Simulation summary

crystal	system	method	remark	nearest-neighbour P–Ru spacing (minimum) [Å]	nearest-neighbour P–Al spacing (minimum) [Å]	phosphorus solute charge by Bader partitioning [e]	Δδn (normal expansion, relative to clean GB) [Å]
P substituting for Al at the Σ3 (112)[1-10] symmetric tilt grain boundary in CsCl-type RuAl	1.15 solute atoms per nm²	r2SCAN	the solute's site lies off the boundary plane	2.37	2.76	-0.39	-0.01